DFT results

Crystal	Symmetry	Theory	Result
triclinic C10H15Cl2CrO	P-1	r2SCAN+rVV10 shifted to the HSE06 gap	theoretical onset above band gap 0.05 eV; onset of direct absorption at 10 per μm 3.94 eV; direct absorption at 589 nm 0.00 per μm; efficiency of an ideal solar cell 0.5 μm thick by direct absorption 5.1 %
monoclinic Pt2La3P4	C2/m	r²SCAN	permittivity at 633 nm (ε1) 3.8; permittivity at 633 nm (ε2) 14
monoclinic UPb3Na2S6	C2/m	r2SCAN+rVV10	distance to the next valence band of its spin 0.00 eV
rhombohedral Ce3N4	R-3m	r²SCAN	theoretical least direct gap 1.28 eV
rhombohedral SrLiSeI	R-3m	r2SCAN+rVV10 shifted to the HSE06 gap	onset of direct absorption at 1 per μm 4.42 eV; theoretical onset above band gap 0.40 eV; onset of direct absorption at 10 per μm 4.67 eV; direct absorption at 589 nm 0.00 per μm; efficiency of an ideal solar cell 0.5 μm thick by direct absorption 0.0 %
triclinic C20H30Cl2O2P2Pt	P-1	r2SCAN+rVV10	theoretical least direct gap 3.23 eV; theoretical band gap with spin-orbit coupling 3.03 eV
tetragonal In6Ag2Ba	P4/mmm	r²SCAN	states at the Fermi level per eV per atom of its element (Ba 5d) 0.42; states at the Fermi level per eV per atom of its element (Ag 4d) 0.041; states at the Fermi level per eV per atom of its element (In 5s) 0.082; states at the Fermi level per eV per atom of its element (In 5p) 0.29
monoclinic Mo2KO2Cl7	C2/c	r2SCAN+U+rVV10	quadrupole coupling size (Mo) 6.22 MHz; highest NQR line (Mo) 1.78 MHz; field gradient Vzz (O) -2.83 ×10²¹ V/m²; field gradient's asymmetry (O) 0.41; quadrupole coupling size (O) 1.75 MHz; highest NQR line (O) 0.509 MHz
monoclinic UPbTl2Se4	P2/m	r2SCAN+rVV10	other spins edge below the valence band top 0.17 eV; other spins edge above the conduction band bottom 0.61 eV
monoclinic PdHg2Tl2Cl8	C2/m	HSE06	theoretical least direct gap 3.12 eV; theoretical band gap with spin-orbit coupling 2.91 eV; theoretical least direct gap with spin-orbit coupling 3.10 eV
TiCoPtGa	F-43m	r²SCAN	sizes of spin moments (with spin-orbit coupling, Co) 1.71 μB; sizes of spin moments (with spin-orbit coupling, Pt) 0.18 μB; net spin moment (with spin-orbit coupling) 1.99 μB per formula unit
hexagonal RhMg2Ge	P63/mmc	r²SCAN	mean Bader basin volume (Mg) 6.6 Å³; mean Bader basin volume (Rh) 33.1 Å³; mean Bader basin volume (Ge) 22.9 Å³